1. scandium tantalate (ScTaO<sub>4</sub>) (space group #119), (100) facet, 3.9 Å film: PBEsol CBM depth below vacuum 3.23 eV